DFT results

Q: What does DFT-r2SCAN give for one Ar atom captured by the Si monovacancy in dinickel silicide (Ni2Si) (Pnma, orthorhombic) (remark: not checked against measurements; the whole cell distorts with the interstitial, so it may depend much on the cell's size; the small cell strains the interstitial, raising its energy)?
A: The log10 of the vacancy-to-host-atom ratio at which half of the argon is trapped at 100 °C is -66.8, the log10 of the vacancy-to-host-atom ratio at which half of the argon is trapped at 400 °C is -37.0 and the log10 of the vacancy-to-host-atom ratio at which half of the argon is trapped at 800 °C is -23.3.

Task: estimate the DFT-r2SCAN result for one Ar atom captured by the Pt monovacancy in platinum dialuminide (PtAl2) (Fm-3m, cubic) (remark: not checked against measurements; the lowest interstitial has a host atom off its site, which may take a high barrier to reach; in the undisturbed crystal it would dissolve less, bind to vacancies much more strongly and perhaps move faster).
Answer: log10 of the vacancy-to-host-atom ratio at which half of the argon is trapped at 100 °C -28.7, log10 of the vacancy-to-host-atom ratio at which half of the argon is trapped at 400 °C -15.8 and log10 of the vacancy-to-host-atom ratio at which half of the argon is trapped at 800 °C -9.9

Task: estimate the RPBE on rescaled r²SCAN geometries result for one Ar atom captured by the Hf monovacancy in hafnium(III) nitride (HfN) (Fm-3m, cubic) (remark: not checked against measurements; the small cell strains the interstitial, raising its energy).
Answer: log10 of the vacancy-to-host-atom ratio at which half of the argon is trapped at 100 °C -101.7, log10 of the vacancy-to-host-atom ratio at which half of the argon is trapped at 400 °C -56.2 and log10 of the vacancy-to-host-atom ratio at which half of the argon is trapped at 800 °C -35.1